Simulation summary

With r2SCAN, we obtain for an O atom (bonded to 2 In and 2 Zn; 3.37 Å from the defect) at an O vacancy (charge 0; the missing O was bonded to 2 In and 1 Zn; nearest metals In at 1.7 Å, Zn at 1.7 Å, In at 1.8 Å, Zn at 3.4 Å and Zn at 3.5 Å) in amorphous InZnO_x (In/Zn = 1/1) (remark: such values missed their lab check; a learned potential made the glass) a ¹⁷O C_Q of 1.74 MHz and an asymmetry parameter η of the electric field gradient tensor of 0.63.
Calculations on an O atom (bonded to 1 In, 1 Ga and 1 Zn at 1.82 to 2.15 Å) in amorphous In-Ga-Zn-O (In:Ga:Zn = 2:1:2) (pristine structure from quench run 4) with r2SCAN with semicore states (remark: such values missed their lab check; a learned potential made the glass) yield a ¹⁷O C_Q of 6.04 MHz.
Calculations on an O atom (bonded to 1 In, 1 Ga and 2 Zn at 1.89 to 2.20 Å) in amorphous In-Ga-Zn-O (In:Ga:Zn = 2:1:3) (pristine structure from quench run 1) with HSE06 on r2SCAN geometries (remark: such values missed their lab check; a learned potential made the glass; the sign means little, as η is near 1) yield a ¹⁷O C_Q of 1.30 MHz.
With LAK on r2SCAN geometries, we obtain for an O atom (bonded to 2 In and 2 Zn at 2.02 to 2.16 Å) in amorphous InZnO_x (In/Zn = 1/2) (pristine structure from quench run 1) (remark: such values missed their lab check; a learned potential made the glass) a ¹⁷O C_Q of 1.59 MHz.
Calculations on an O atom (bonded to 1 Ga and 2 Zn; 3.00 Å from the defect) at an O vacancy (charge 0; the missing O was bonded to 2 Ga and 2 Zn; nearest metals Ga at 1.4 Å, Ga at 1.6 Å, Zn at 2.1 Å, Zn at 2.5 Å and Zn at 3.3 Å) in amorphous In-Ga-Zn-O (In:Ga:Zn = 1:3:6) with LAK on r2SCAN geometries (remark: such values missed their lab check; a learned potential made the glass) yield a ¹⁷O C_Q of 4.18 MHz.
Calculations on an O atom (bonded to 2 Ga and 1 Zn; to 3 Ga and 1 Zn without the defect; 3.15 Å from the defect) at an O vacancy (charge 0; the missing O was bonded to 2 In, 1 Ga and 1 Zn; nearest metals In at 1.8 Å, In at 1.9 Å, Ga at 2.2 Å, Zn at 2.5 Å and Ga at 3.6 Å) in amorphous In-Ga-Zn-O (In:Ga:Zn = 1:3:2) with LAK on r2SCAN geometries (remark: such values missed their lab check; a learned potential made the glass) yield a ¹⁷O C_Q of -3.97 MHz.
With r2SCAN, we obtain for an O atom (bonded to 2 Ga and 1 Zn; 3.85 Å from the defect) at interstitial H (charge -1; as H on metal; nearest metals Zn at 1.5 Å, Ga at 2.1 Å, In at 3.3 Å, Zn at 3.4 Å and Ga at 3.5 Å) in amorphous In-Ga-Zn-O (In:Ga:Zn = 1:2:1) (remark: such values missed their lab check; a learned potential made the glass; usually not the lowest form at this charge; includes a lasting rearrangement of the glass) a ¹⁷O C_Q of 6.09 MHz and an asymmetry parameter η of the electric field gradient tensor of 0.46.
With LAK on r2SCAN geometries, we obtain for an O atom (bonded to 1 In, 1 Ga and 1 Zn; to 2 In, 1 Ga and 1 Zn without the defect; 2.36 Å from the defect) at an O vacancy holding two H (charge +2; as one H on metal and a hydroxyl; the missing O was bonded to 2 Ga and 1 Zn; nearest metals Ga at 1.8 Å, Zn at 1.9 Å, Ga at 2.4 Å, In at 2.8 Å and Zn at 3.6 Å) in non-crystalline InGaZnO₄ formed by cooling at 270 kelvin per picosecond (remark: such values missed their lab check; a learned potential made the glass; includes a lasting rearrangement of the glass) a ¹⁷O C_Q of 3.79 MHz.
With HSE06 on r2SCAN geometries, we obtain for an O atom (bonded to 2 In and 1 Ga; 3.70 Å from the defect) at interstitial H (charge +1; as a hydroxyl; nearest metals Ga at 2.3 Å, In at 2.6 Å, In at 2.8 Å, In at 3.0 Å and In at 3.0 Å) in amorphous InGaO_x (In/Ga = 3/1) (remark: such values missed their lab check; a learned potential made the glass) a ¹⁷O C_Q of 4.72 MHz.
With LAK on r2SCAN geometries, we obtain for an O atom (bonded to 2 In and 1 Ga; 3.20 Å from the defect) at interstitial H (charge -1; as a hydroxyl; nearest metals In at 2.7 Å, In at 2.8 Å, In at 2.9 Å, Ga at 2.9 Å and Zn at 3.1 Å) in amorphous In-Ga-Zn-O (In:Ga:Zn = 3:1:1) (remark: such values missed their lab check; a learned potential made the glass; it may ionize in a larger cell; metals trap two of the electrons, and in HSE06 such forms are almost never as stable as charge +1; includes a lasting rearrangement of the glass) a ¹⁷O C_Q of 3.36 MHz.
With r2SCAN with semicore states, we obtain for an O atom (bonded to 2 In, 1 Ga and 1 Zn at 1.83 to 2.27 Å) in amorphous In-Ga-Zn-O (In:Ga:Zn = 4:1:1) (pristine structure from quench run 1) (remark: such values missed their lab check; a learned potential made the glass; the sign means little, as η is near 1) a ¹⁷O C_Q of -2.88 MHz.
With r2SCAN, we obtain for an O atom (bonded to 2 Ga and 1 Zn; 3.58 Å from the defect) at interstitial H (charge -1; as a hydroxyl; nearest metals Ga at 2.4 Å, Zn at 2.4 Å, Ga at 2.7 Å, Ga at 2.9 Å and Ga at 2.9 Å) in amorphous GaZnO_x (Ga/Zn = 2/1) (remark: such values missed their lab check; a learned potential made the glass; metals trap two of the electrons, and in HSE06 such forms are almost never as stable as charge +1; includes a lasting rearrangement of the glass; the sign means little, as η is near 1) a ¹⁷O C_Q of -5.58 MHz and an asymmetry parameter η of the electric field gradient tensor of 0.92.
With LAK on r2SCAN geometries, we obtain for an O atom (bonded to 3 Ga; 3.37 Å from the defect) at interstitial H (charge +1; as a hydroxyl; nearest metals Ga at 2.4 Å, Ga at 2.5 Å, Ga at 2.6 Å, Ga at 2.7 Å and Ga at 3.2 Å) in non-crystalline Ga₂O₃ (remark: such values missed their lab check; a learned potential made the glass) a ¹⁷O C_Q of 5.34 MHz.
Calculations on an O atom (bonded to 4 In at 2.15 to 2.23 Å) in amorphous In-Ga-Zn-O (In:Ga:Zn = 5:1:6) (pristine structure from quench run 2) with r2SCAN with semicore states (remark: such values missed their lab check; a learned potential made the glass; the sign means little, as η is near 1) yield a ¹⁷O C_Q of 1.35 MHz.
Calculations on an O atom (bonded to 1 In and 1 Ga; to 1 In, 1 Ga and 1 Zn without the defect; 2.29 Å from the defect) at an O vacancy (charge +2; the missing O was bonded to 2 In, 1 Ga and 1 Zn; nearest metals In at 2.0 Å, Zn at 2.3 Å, Ga at 2.3 Å, In at 2.7 Å and In at 3.4 Å) in amorphous In-Ga-Zn-O (In:Ga:Zn = 4:2:3) with LAK on r2SCAN geometries (remark: such values missed their lab check; a learned potential made the glass; the structure isn't a minimum in HSE06) yield a ¹⁷O C_Q of 5.71 MHz.
With r2SCAN, we obtain for an O atom (bonded to 1 In and 3 Zn; 2.95 Å from the defect) at interstitial H (charge +1; as a hydroxyl; nearest metals Zn at 2.6 Å, In at 2.8 Å, Zn at 2.8 Å, In at 2.9 Å and Ga at 3.0 Å) in amorphous In-Ga-Zn-O (In:Ga:Zn = 5:1:3) (remark: such values missed their lab check; a learned potential made the glass; includes a lasting rearrangement of the glass) a ¹⁷O C_Q of 1.80 MHz and an asymmetry parameter η of the electric field gradient tensor of 0.83.
With r2SCAN, we obtain for an O atom (bonded to 1 In, 1 Ga and 2 Zn; 3.19 Å from the defect) at an O vacancy holding one H (charge +1; as H on metal; the missing O was bonded to 1 In, 1 Ga and 2 Zn; nearest metals Zn at 2.0 Å, Zn at 2.0 Å, In at 2.5 Å, Ga at 2.9 Å and Ga at 3.2 Å) in amorphous In-Ga-Zn oxide (In:Ga:Zn = 3:1:2) (remark: such values missed their lab check; a learned potential made the glass) a ¹⁷O C_Q of -2.74 MHz and an asymmetry parameter η of the electric field gradient tensor of 0.28.
Calculations on an O atom (bonded to 2 In and 1 Ga; 3.61 Å from the defect) at an O vacancy holding one H (charge +1; as H on metal; the missing O was bonded to 2 In and 1 Ga; nearest metals In at 2.1 Å, In at 2.4 Å, Zn at 2.6 Å, Ga at 2.7 Å and Zn at 3.1 Å) in amorphous In-Ga-Zn-O (In:Ga:Zn = 2:1:1) with LAK on r2SCAN geometries (remark: such values missed their lab check; a learned potential made the glass) yield a ¹⁷O C_Q of 5.48 MHz.
Calculations on an O atom (bonded to 2 In and 1 Ga; 2.77 Å from the defect) at interstitial H (charge -1; as a hydroxyl; nearest metals Zn at 2.3 Å, In at 2.5 Å, In at 2.8 Å, Zn at 2.8 Å and Ga at 3.1 Å) in amorphous In-Ga-Zn oxide (In:Ga:Zn = 1:1:2) with HSE06 on r2SCAN geometries (remark: such values missed their lab check; a learned potential made the glass; it may ionize in a larger cell; metals trap two of the electrons, and in HSE06 such forms are almost never as stable as charge +1; includes a lasting rearrangement of the glass) yield a ¹⁷O C_Q of 4.59 MHz.
With r2SCAN, we obtain for an O atom (bonded to 1 Ga and 2 Zn; 3.29 Å from the defect) at an O vacancy holding one H (charge -1; as H on metal; the missing O was bonded to 4 Zn; nearest metals Zn at 1.6 Å, Zn at 1.8 Å, Zn at 1.9 Å, Zn at 2.1 Å and Zn at 2.9 Å) in amorphous Ga-Zn oxide (Ga:Zn = 1:2) (remark: such values missed their lab check; a learned potential made the glass; it may ionize in a larger cell; metals trap two of the electrons, and in HSE06 such forms are almost never as stable as charge +1) a ¹⁷O C_Q of -5.78 MHz and an asymmetry parameter η of the electric field gradient tensor of 0.86.
Calculations on an O atom (bonded to 3 In; 3.28 Å from the defect) at an O vacancy holding one H (charge +1; as H on metal; the missing O was bonded to 1 In and 2 Ga; nearest metals Ga at 1.7 Å, In at 2.0 Å, Ga at 2.8 Å, Ga at 2.9 Å and Ga at 3.3 Å) in amorphous In-Ga-Zn-O (In:Ga:Zn = 2:3:1) with HSE06 on r2SCAN geometries (remark: such values missed their lab check; a learned potential made the glass) yield a ¹⁷O C_Q of 3.21 MHz.
Calculations on an O atom (bonded to 2 In and 1 Ga; 1.60 Å from the defect) at interstitial H (charge +1; as a hydroxyl; nearest metals Ga at 2.5 Å, Ga at 2.7 Å, In at 2.7 Å, In at 2.7 Å and Ga at 2.8 Å) in amorphous InGaO_x (In/Ga = 1/1) with HSE06 on r2SCAN geometries (remark: such values missed their lab check; a learned potential made the glass) yield a ¹⁷O C_Q of 3.14 MHz.
With HSE06 on r2SCAN geometries, we obtain for an O atom (bonded to 3 Ga at 1.86 to 1.95 Å) in amorphous InGaO_x (In/Ga = 1/5) (pristine structure from quench run 1) (remark: such values missed their lab check; a learned potential made the glass) a ¹⁷O C_Q of 6.29 MHz.